Calculated properties

Rb<sub>2</sub>CdGeO<sub>4</sub> (I-4, #82) was studied in HSE06, where its computed electronic band gap equals 4.0 eV.
SnCd<sub>3</sub>Se<sub>4</sub> (I4/mmm, #139) was studied in PET-OMat-S (machine-learned potential), where its elastic modulus C<sub>44</sub> equals 23.10 GPa, its Poisson's ratio (Voigt–Reuss–Hill average) equals 0.291, its longitudinal wave speed c<sub>L</sub> in a polycrystal equals 3.738 km s⁻¹, its shear sound speed (polycrystalline) equals 2.030 km s⁻¹ and its Θ<sub>D</sub> (elastic) equals 231.7 K.
Within HSE06, Ge<sub>4</sub>Sb<sub>2</sub>S<sub>7</sub> (R-3m, #166) (-3% uniaxial strain along [1-100], other dimensions held) is found to have a computed electronic band gap of 0.4 eV.
Within PBEsol, CaBiSe<sub>2</sub>F (P4/nmm, #129) is found to have a volume of 23 Å3/atom.
Pd2NiIn (P4/mmm) was studied in r2SCAN, where its crystal density equals 10.70 g/cm^3, its average nearest-neighbor distance ⟨d<sub>NN</sub>⟩ equals 2.744 angstrom, its a-axis lattice constant equals 3.992 angstrom, its unit-cell parameter c equals 3.765 angstrom and its Ni-site bond length averaged over the 12 nearest neighbours equals 2.770 angstrom.
HfCo<sub>2</sub>NiGe<sub>2</sub> (P-4m2, #115) (on the lattice of HfPd2NiGe2) was studied in r2SCAN, where its magnetization M equals 0.4 μB/atom.
Co<sub>2</sub>NiAl (Fm-3m, #225) was studied in PBEsol+SOC, where its electronic DOS in a window of about ±0.2 eV centered on the Fermi energy equals 1.001 states/eV per atom, its largest local magnetic moment (spin contribution) equals 0.980 μB and its largest single-atom μ<sub>orb</sub> (magnitude) equals 0.055 μB.
V<sub>5</sub>Se<sub>2</sub> (I4/mmm, #139) was studied in r2SCAN, where its electronic DOS in a window of about ±0.2 eV centered on the Fermi energy equals 0.869 states/eV per atom.
Within LDA, VPt<sub>3</sub>Se<sub>6</sub>Te<sub>2</sub> (P3m1, #156) (remark: doubtful: the cells may differ in a second way, such as a distortion that only some of them made, so their differences needn't come from the stated change) is found to have an electronic DOS in a window of about ±0.4 eV centered on the Fermi energy of 0.464 states/eV per atom.
Within r2SCAN, HgReF<sub>6</sub> (R-3, #148) is found to have an electronic DOS in a window of about ±0.2 eV centered on the Fermi energy of 0.804 states/eV per atom, a spin polarization near the Fermi level of 99.99 % and a largest local magnetic moment (spin contribution) of 1.064 μB.
Within BEEF-vdW, Sn3SiC6 (R3m) is found to have an electronic DOS in a window of about ±0.2 eV centered on the Fermi energy of 0.221 states/eV per atom.
Cd<sub>2</sub>Hg<sub>6</sub>S<sub>5</sub>Se<sub>3</sub> (P3m1, #156) was studied in PET-OMat-S+D3(BJ) (machine-learned potential) (remark: without LO-TO splitting), where its highest optical phonon frequency at Γ equals 281 1/cm.